First-principles data

Crystal  Symmetry  Case  Theory  Remark  Result  observed
Ra4SrO5  I4/m  -  SOGGA  -  average high-frequency dielectric constant 4.415; mean long-wavelength refractive index 2.101; birefringence Δn (ne − no) 0.007  -
Z-phase TaCrN  P4/nmm, no. 129  +1% equibiaxial strain in (100), other strain components zero  DFT (r2SCAN)  without LO-TO splitting  highest phonon wavenumber at q = 0 (without LO–TO splitting) 570 cm^-1  -
VNbO4  Cmm2, no. 35  -  DFT (r2SCAN)  -  mean atomic volume 11.0 A^3/atom  -
InGa2AlSb4  Amm2, no. 38  -1% (100) biaxial strain  MS-B86bl  -  mean atomic volume 30.6 A^3/atom  -
HfTiN2O  I4mm, no. 107  -1.6% (110) biaxial strain  DFT (r2SCAN)  -  lowest zone-center optical phonon frequency (negative if imaginary) 167.5 cm^-1; average high-frequency dielectric constant 6.413; mean long-wavelength refractive index 2.532  -
Ni3CuPt2  C2/m  -  SevenNet-0 (machine-learned potential)  -  transverse acoustic velocity vT in polycrystalline form 1.870 km s⁻¹; θD from the mean sound velocity 269.0 K  -
Li2Ba2PAs  P-6m2, no. 187  -  hybrid DFT (HSE06)  doubtful  electron band mass 0.27 m_e  -
CuAgS2C2O6F6  R3, no. 146  -  r²SCAN+D3(BJ)  doubtful: the cell and its end members may not have kept one structure  ΔE_mix vs. R-3 AgSCO3F3 and R-3 CuSCO3F3 2.033 meV atom⁻¹  -
A15 Nb3Sn  -  under uniaxial strain of -1% in the [111] direction  hybrid DFT (HSE06)  -  theoretical bandgap energy 0.00 eV  unstrained Nb3Sn (A15, Pm-3n): band gap = 0 eV (a metal, no gap)
Ti6PdPb  Pm-3  -  hybrid DFT (HSE06)  doubtful: it includes the strain energy of another functional's geometry  E_f -0.23 eV atom⁻¹  -
HfGeO4  C2221, no. 20  -  DFT (PBEsol)  -  theoretical bandgap energy 4.64 eV  -
CuHg2GaTeS3  P1  -  MACE-MPA-0 (machine-learned potential)  without LO-TO splitting  highest phonon wavenumber at q = 0 (without LO–TO splitting) 282 cm^-1  -